DFT results

We ran r2SCAN0 on Cu2AgNaBa2O4 [P-1, #2] (remark: doubtful: it includes the strain energy of another functional's geometry) and found that its mixing enthalpy with respect to C2/c BaAgCuO2 and C2/c BaNaCuO2 is -8.364 meV atom⁻¹.